r2SCAN predicts that a dilute Cu dopant in PaB2C (R-3m) has an enthalpy of solution of Cu of 1.97 eV, an enthalpy of dissolution per Cu atom at saturation of 1.97 eV, a Cu-induced volume change per dopant atom of -4.4 Å³ and an enthalpy of solution at saturation relative to that from the pure element of 0.00 eV.
r2SCAN predicts that a dilute Cu dopant in Ti6N5 (C2/m) has an enthalpy of solution of Cu of 2.71 eV, an enthalpy of dissolution per Cu atom at saturation of 2.71 eV, a Cu-induced volume change per dopant atom of 0.9 Å³ and an enthalpy of solution at saturation relative to that from the pure element of 0.00 eV.
r2SCAN gives a dilute Cu dopant in ordered TiTa0.5Nb0.5C2 (P6_3mc) an enthalpy of solution of Cu of 2.43 eV, an enthalpy of dissolution per Cu atom at saturation of 2.43 eV, a Cu-induced volume change per dopant atom of -1.7 Å³ and an enthalpy of solution at saturation relative to that from the pure element of 0.00 eV.
r2SCAN predicts that a dilute Cu dopant in Ti2C (I4_1/amd) has an enthalpy of solution of Cu of 2.35 eV, an enthalpy of dissolution per Cu atom at saturation of 2.70 eV, a Cu-induced volume change per dopant atom of 10.1 Å³ and an enthalpy of solution at saturation relative to that from the pure element of 0.35 eV.
r2SCAN gives a dilute Cu solute in LuZrW3C5 (Pmn21) an enthalpy of solution of Cu of 3.01 eV, an enthalpy of dissolution per Cu atom at saturation of 3.01 eV, a Cu-induced volume change per dopant atom of 10.0 Å³ and an enthalpy of solution at saturation relative to that from the pure element of 0.00 eV.
r2SCAN gives a dilute Cu dopant in ZrNb2C3 (C2/m) an enthalpy of solution of Cu of 2.69 eV, an enthalpy of dissolution per Cu atom at saturation of 2.69 eV, a Cu-induced volume change per dopant atom of 8.8 Å³ and an enthalpy of solution at saturation relative to that from the pure element of 0.00 eV.
r2SCAN gives a dilute Cu dopant in Co14Ni (P4_2/mnm) an enthalpy of solution of Cu of 0.41 eV, an enthalpy of dissolution per Cu atom at saturation of 0.41 eV, a Cu-induced volume change per dopant atom of 1.0 Å³ and an enthalpy of solution at saturation relative to that from the pure element of 0.00 eV.
r2SCAN predicts that a dilute Cu solute in MgScTi2CN3 (R3m) has an enthalpy of solution of Cu of 2.19 eV, an enthalpy of dissolution per Cu atom at saturation of 2.30 eV, a Cu-induced volume change per dopant atom of 9.0 Å³ and an enthalpy of solution at saturation relative to that from the pure element of 0.11 eV.